Computed values

Compound & Space group & Case & Method & Remark & Result \\
\hline
InBi & P63mc & Te substituting for Bi, 1 in 18 & mBEEF & - & calculated energy separation between the highest filled and lowest empty states 0.000 eV \\
W$_2$CrSe$_4$Te$_2$ & P3m1 & - & DFT-PBEsol & not the ground state; doubtful: the cells may be in different spin or electronic states, so their differences needn't come from the stated change & calculated energy separation between the highest filled and lowest empty states 0.642 eV \\
Cd5Zn3Se6Te2 & R3m & In substituting for Zn (site 1 of 3), 1 in 9 & DFT (r2SCAN) & doubtful: the moment doesn't fit the electron count, so bands are partly filled on this k-mesh & calculated energy separation between the highest filled and lowest empty states 0.000 eV \\
tantalum niobium vanadium nitride (Ta$_2$Nb$_3$V$_2$N$_7$) & P3m1 & phosphorus substituting for nitrogen (P$_\text{N}$) (site 1 of 7), 4.76% P & DFT-PBEsol & - & calculated energy separation between the highest filled and lowest empty states 0.000 eV \\
palladium cobalt tantalum selenide (PdCo$_2$Ta$_4$Se$_{12}$) & - & neutral tantalum on the cobalt site (Ta$_\text{Co}$) in a sheet, 38-atom cell & HISS & doubtful: the moment doesn't fit the electron count, so bands are partly filled on this k-mesh & calculated energy separation between the highest filled and lowest empty states 0.000 eV; total spin moment m$_s$ of the cell 1 Bohr magnetons; highest spin magnetic moment among all atomic sites 0.852 Bohr magnetons \\
ordered GaP$_{0.5}$As$_{0.5}$ & Pm & tin substituting for phosphorus (Sn$_\text{P}$) (site 1 of 4), 1 in 8 & rev-vdW-DF2 & - & calculated energy separation between the highest filled and lowest empty states 0.000 eV \\
Hg$_5$ZnSeTe$_5$ & P1 & - & hybrid DFT (HSE06) & - & calculated energy separation between the highest filled and lowest empty states 0.047 eV \\
ordered Sn$_{0.0625}$Ge$_{0.0625}$Si$_{0.875}$ & Cm & neutral silicon-site vacancy (V$_\text{Si}$) (site 13 of 14), 48-atom cell & hybrid DFT (HSE06) & - & calculated energy separation between the highest filled and lowest empty states 0.000 eV \\
lutetium fluoride (LuF$_3$) & Pm$\bar{3}$m & oxygen substituting for fluorine (O$_\text{F}$), 1 in 24 & DD-RSH-CAM & - & calculated energy separation between the highest filled and lowest empty states 9.272 eV; total spin moment m$_s$ of the cell 1 Bohr magnetons; highest spin magnetic moment among all atomic sites 0.768 Bohr magnetons \\
glaserite-type K$_3$YV$_2$O$_8$ & - & chlorine substituting for oxygen (Cl$_\text{O}$) (2-fold site), 4.17% Cl & GW (G0W0@HSE06) & - & calculated energy separation between the highest filled and lowest empty states 4.037 eV \\
C40 CrSi2 & P6222 & Ca substituting for Cr, 1 in 9 & DD-r²SCANH & doubtful: the moment doesn't fit the electron count, so bands are partly filled on this k-mesh & calculated energy separation between the highest filled and lowest empty states 0.000 eV; total spin moment m$_s$ of the cell 1 Bohr magnetons; highest spin magnetic moment among all atomic sites 0.339 Bohr magnetons \\
Hg$_2$Zn$_4$S$_5$Se & P3m1 & gallium substituting for mercury (Ga$_\text{Hg}$) (site 1 of 2), 1 in 6 & hybrid DFT (HSE06) & - & calculated energy separation between the highest filled and lowest empty states 0.000 eV \\
ordered In$_{0.5}$Ga$_{0.5}$P$_{0.75}$As$_{0.25}$ & R3m & neutral phosphorus-site vacancy (V$_\text{P}$) (site 3 of 6), 48-atom cell & hybrid DFT (HSE06) & - & calculated energy separation between the highest filled and lowest empty states 0.000 eV \\
Ba$_2$ZnBi$_2$ intermetallic & C2/c & - & DFT (LDA) & - & calculated energy separation between the highest filled and lowest empty states 0.126 eV \\
silver copper indium telluride (Ag$_3$CuIn$_4$Te$_8$) & P$\bar{4}$ & germanium substituting for indium (Ge$_\text{In}$) (site 2 of 3), 1 in 8 & DFT-PBEsol & - & calculated energy separation between the highest filled and lowest empty states 0.000 eV \\
Ta2S & - & V substituting for Ta (13-fold site) in a sheet, 6.25% V & DFT (r2SCAN) & - & calculated energy separation between the highest filled and lowest empty states 0.000 eV \\
ordered Sn$_{0.125}$Si$_{0.375}$Ge$_{0.5}$ & Fmm2 & neutral tin-site vacancy (V$_\text{Sn}$), 32-atom cell & DFT (r2SCAN) & - & calculated energy separation between the highest filled and lowest empty states 0.000 eV \\
magnesium molybdenum nitride (MgMoN$_2$) & P6$_3$/mmc & chromium substituting for molybdenum (Cr$_\text{Mo}$), 25% Cr & DFT-PBEsol & - & calculated energy separation between the highest filled and lowest empty states 0.000 eV \\
YSiTe$_3$ & P$\bar{3}$1m & antimony substituting for tellurium (Sb$_\text{Te}$), 1 in 18 & DD-r²SCANH & - & calculated energy separation between the highest filled and lowest empty states 0.894 eV; total spin moment m$_s$ of the cell 1 Bohr magnetons; highest spin magnetic moment among all atomic sites 0.404 Bohr magnetons \\
PdGeS & Pca2$_1$ & phosphorus substituting for germanium (P$_\text{Ge}$), 1 in 8 & DFT (LDA) & - & calculated energy separation between the highest filled and lowest empty states 0.000 eV \\
ordered Sn$_{0.5}$Ge$_{0.5}$Se$_{0.5}$Te$_{0.5}$ & Cc & indium substituting for tin (In$_\text{Sn}$), 1 in 8 & hybrid DFT (HSE06) & - & calculated energy separation between the highest filled and lowest empty states 0.000 eV \\
Al$_6$C$_3$N$_2$ & R$\bar{3}$m & - & hybrid DFT (HSE06) & - & calculated energy separation between the highest filled and lowest empty states 0.373 eV \\
ordered In$_{0.25}$Ga$_{0.75}$P$_{0.5}$Sb$_{0.5}$ & P$\bar{4}$m2 & neutral phosphorus-site vacancy (V$_\text{P}$), 32-atom cell & hybrid DFT (HSE06) & - & calculated energy separation between the highest filled and lowest empty states 0.000 eV \\
SnSi6 & C2/m & neutral Si interstitial, 42-atom cell & DFT (r2SCAN) & - & calculated energy separation between the highest filled and lowest empty states 0.000 eV \\